Computed values

Calculations on the Al-Sr pair (Al_Zr–Sr_Zr) in baddeleyite (zirconium(IV) oxide) (in its lowest form at each charge) with hybrid DFT (HSE06) (remark: not checked against measurements) yield a charge-state -3 relaxation volume, Fermi level pinned to the valence band edge of 8.7 Å^3, a relaxation volume at charge -3, Fermi level at the bottom of the conduction band of 10.4 Å^3, a linear strain dependence of the formation energy under in-plane biaxial tension on (001), defect charge -3, Fermi level pinned at the valence band edge of -204 meV/% and a strain derivative of the defect formation energy under uniaxial tension along [100], charge state -3, Fermi level at the VBM of -166 meV/%.

With hybrid DFT (HSE06), we obtain for Ir on Sn's site in rutile SnO2 (P42/mnm) (in its lowest form at each charge) (remark: not checked against measurements) a V_rel (q = 0) of -4.1 Å^3.

With DFT (r2SCAN), we obtain for N trapped at a vacancy of O in ruthenia (P42/mnm) (N next to 3 Ru) (remark: run without spin, though r2SCAN would give the crystal moments; rough, from a coarse k-mesh) a trace of the relaxation volume tensor of -0.1 Å^3.

Calculations on S at an interstitial site in zinc-blende gallium monoarsenide (F-43m) (in the lowest form on its migration path) with DFT (r2SCAN) (remark: this method missed its lab check) yield a V_rel (q = 0) of 23.9 Å^3.

With DFT (r2SCAN), we obtain for Br at an interstitial site in gold dialuminide (Fm-3m) (most stable site, Br next to 4 Al and 1 Au, host Au displaced off the lattice sites) (remark: rough, from a coarse k-mesh) a trace of the relaxation volume tensor of 28.1 Å^3.

Calculations on the N-vacancy pair (N_i–V_Rh) in Rh2Si (Pnma) (vacancy on the 4c Rh site whose nearest neighbor is Si at 2.47 Å) with DFT (r2SCAN) yield a defect relaxation volume (192-site supercell) of 1.8 Å^3, a shortest defect–Si distance of 1.77 Å, a d(N–vac) of 1.62 Å and a Q_Bader(N), defect atom of -1.80 e.

Calculations on the Pt-F pair (Pt_Si–F_i) in elemental silicon-I (in its lowest form at each charge) with DD-r2SCAN yield a charge-state -1 relaxation volume, Fermi level pinned to the valence band edge of 6.0 Å^3, a relaxation volume at charge -1, Fermi level at the bottom of the conduction band of 8.7 Å^3, a lowest (most negative or least positive) strain derivative of the formation energy among defect orientations, (001) biaxial tension, charge state -1, Fermi level at the valence band maximum of -115 meV/%, a biaxial strain coefficient of the defect formation energy ((001) plane, tensile positive), highest value over all orientations, charge state -1, Fermi energy at the valence-band edge of 90 meV/%, a rate of change of the formation energy with uniaxial-stress tensile strain along [110], q = -1, Fermi energy at the valence band edge, lowest value over orientations of -113 meV/% and an upper limit over orientations of the formation energy vs. tensile strain slope, uniaxial stress along [110], charge -1, Fermi energy at the valence band edge of 109 meV/%.

Calculations on the Al-As pair (Al_Ge–As_Ge) in rutile germanium(IV) oxide (P42/mnm) (in its lowest form at each charge) with hybrid DFT (HSE06) (remark: not checked against measurements) yield a V_rel (q = 0) of -1.7 Å^3, a slope of the defect formation energy versus biaxial strain in the (001) plane (tensile positive) for charge state 0 of 19 meV/% and a ∂E_form/∂ε for [100] uniaxial loading with free lateral relaxation, tensile strain positive, charge 0 of 5 meV/%.

Calculations on the Ga-vacancy pair (Ga_Zn–V_Zn) in B4 zinc monoxide (in its lowest form at each charge) with DD-r2SCAN (remark: not checked against measurements) yield a charge-state +1 relaxation volume, Fermi level pinned to the valence band edge of 4.9 Å^3, a relaxation volume at charge +1, Fermi level at the bottom of the conduction band of 7.3 Å^3, a linear strain dependence of the formation energy under in-plane biaxial tension on (001), defect charge +1, Fermi level pinned at the valence band edge of -41 meV/%, a rate of change of the formation energy with uniaxial-stress tensile strain along [100], q = +1, Fermi energy at the valence band edge, lowest value over orientations of -19 meV/% and an upper limit over orientations of the formation energy vs. tensile strain slope, uniaxial stress along [100], charge +1, Fermi energy at the valence band edge of -8 meV/%.

Calculations on the N-vacancy pair (N_O–V_O) in bixbyite yttrium sesquioxide (in the lowest form on its migration path) with DFT (r2SCAN) (remark: a rival form or path lies close; not checked against measurements) yield a charge-state -1 relaxation volume, Fermi level pinned to the valence band edge of 5.4 Å^3 and a relaxation volume at charge -1, Fermi level at the bottom of the conduction band of 1.0 Å^3.

With DFT (PBEsol), we obtain for Ru at an interstitial site in anatase (titanium(IV) oxide) (in the lowest form on its migration path) (remark: a rival form or path lies close; not checked against measurements) a charge-state +4 relaxation volume, Fermi level pinned to the valence band edge of 16.5 Å^3 and a relaxation volume at charge +4, Fermi level at the bottom of the conduction band of 11.7 Å^3.

Calculations on P at an interstitial site in Al3Ru2 (I4/mmm) (most stable site, P next to 2 Al and 4 Ru) with DFT (r2SCAN) (remark: rough, from a coarse k-mesh) yield a trace of the relaxation volume tensor of 21.6 Å^3.

With DFT (r2SCAN), we obtain for Al on C's site next to N on C's site in C (Fd-3m) (in its lowest form at each charge) a charge-state -1 relaxation volume, Fermi level pinned to the valence band edge of 11.5 Å^3, a relaxation volume at charge -1, Fermi level at the bottom of the conduction band of 10.7 Å^3, a lowest (most negative or least positive) strain derivative of the formation energy among defect orientations, (001) biaxial tension, charge state -1, Fermi level at the valence band maximum of -638 meV/%, a biaxial strain coefficient of the defect formation energy ((001) plane, tensile positive), highest value over all orientations, charge state -1, Fermi energy at the valence-band edge of -464 meV/%, a rate of change of the formation energy with uniaxial-stress tensile strain along [110], q = -1, Fermi energy at the valence band edge, lowest value over orientations of -394 meV/% and an upper limit over orientations of the formation energy vs. tensile strain slope, uniaxial stress along [110], charge -1, Fermi energy at the valence band edge of -215 meV/%.

Calculations on the La-Ti pair (La_Hf–Ti_Hf) in hafnium zirconate (Pc) (an ordered alloy, in its lowest form at each charge) with hybrid DFT (HSE06) (remark: the pair may not be bound; not checked against measurements) yield a charge-state -2 relaxation volume, Fermi level pinned to the valence band edge of 14.3 Å^3 and a relaxation volume at charge -2, Fermi level at the bottom of the conduction band of 10.8 Å^3.

With DFT (PBEsol), we obtain for the As-vacancy pair (As_Si–V_Si) in 3C-carborundum (in the lowest form on its migration path) (remark: a rival form or path lies close; not checked against measurements) a V_rel (q = 0) of -6.5 Å^3.

With DFT (r2SCAN), we obtain for O hopping between interstitial positions in zirconium(IV) carbide (Fm-3m) (at rest O takes a site of C and pushes that atom out, at the highest saddle for diffusion in three dimensions, O next to 1 C) (remark: rough, from a coarse k-mesh) a trace of the relaxation volume tensor of 11.0 Å^3.